{"formula": "InGa2N3", "sg": "Pna21", "xc": "r2SCAN+rVV10", "bulk elastic modulus [GPa]": 179}